Calculated properties

At the r²SCAN level, cubic Li3Sb (under 3 GPa pressure) shows a cell length a of 6.368 angstrom, a density of 3.667 g cm⁻³, a mean nearest-neighbour distance of 2.758 angstrom, a shortest center-to-vertex distance in the Li coordination polyhedron of 2.758 angstrom, a maximum first-shell Li–neighbour separation r_max of 2.758 angstrom and a volume change of -7.316 %. In the lab, Li3Sb (β, BiF3 type, Fm-3m) at ambient pressure shows a density of 3.34 g/cm³ (X-ray density). In the lab, Li3Sb (β, cubic, Fm-3m) at ambient pressure shows a = 6.56 Å.
According to PET-OMAD-S (machine-learned potential), Ag3Au (space group Fm-3m) has a mean atomic volume of 16.8 Å³ per atom.
According to PET-OMat-S (machine-learned potential), PtGeO2 (space group R-3m, #166) has an elastic stiffness constant C44 of 42.01 GPa, a VRH Poisson's ratio of 0.362, a polycrystalline P-wave velocity of 4.494 km/s, an aggregate shear-wave velocity VS of 2.090 km/s and a Debye temperature ΘD from the average sound velocity of 300.4 K.
According to PBEsol, InNaO2 (space group R-3m, #166) (under uniaxial strain of -1.5% in the [0001] direction) has a VRH shear modulus G of 61.39 GPa, an aggregate Young's modulus Y (VRH) of 153.9 GPa, an elastic stiffness constant C11 of 227.4 GPa, an elastic stiffness constant C12 of 77.96 GPa and an elastic stiffness constant C13 of 51.34 GPa.